{"compound": "Cu2NbVO6", "space_group": "R3", "system": "-4.5% uniaxial strain along [0001]", "method": "r2SCAN", "electron effective mass [m_e]": 2.49}
{"compound": "MgAg2ZrSe4", "space_group": "I-4, No. 82", "system": "+3.6% (001) biaxial strain", "method": "LDA", "electron effective mass [m_e]": 0.71}
{"compound": "fcc Ar", "space_group": "Fm-3m", "method": "rVV10", "electron effective mass [m_e]": 0.53, "measured": "electron mass 0.5 m_e (solid, from Wannier series of Xe impurity, impurity exciton spectra)"}
{"compound": "Li2FeO4", "space_group": "Cmcm, No. 63", "method": "mBJ", "remark": "not the ground state", "electron effective mass [m_e]": 1.75}
{"compound": "Ga3Se2S", "space_group": "P3m1, No. 156", "system": "-1.5% (0001) biaxial strain", "method": "TASK", "electron effective mass [m_e]": 0.61}
{"compound": "HCl", "space_group": "Pnma, No. 62", "system": "under 6 GPa", "method": "rev-vdW-DF2", "electron effective mass [m_e]": 0.56}
{"compound": "Sr2Pb4O4BrCl3", "space_group": "P1, No. 1", "method": "r2SCAN+rVV10", "electron effective mass [m_e]": 0.55}
{"compound": "C14H18Br2At2N2", "space_group": "P-1, No. 2", "method": "PBEsol", "remark": "doubtful: the cell isn't fully relaxed", "electron effective mass [m_e]": 3.51}